Within PBEsol, CrFe$_2$PtPd$_2$ in C2/m is found to have a magnetization M of 1.50 μB/atom.
Within WC, Y$_3$NbO$_7$ in C222$_1$ is found to have a calculated widest band gap in the vicinity of the Fermi level of 2.844 eV and a calculated gap between the highest occupied and lowest unoccupied levels of 2.844 eV.